Ba$_{3}$ZrTi$_{2}$O$_{9}$ in #25 by r2SCAN meta-GGA -> longest Zr–X distance (X = first-shell neighbor) 2.139 Å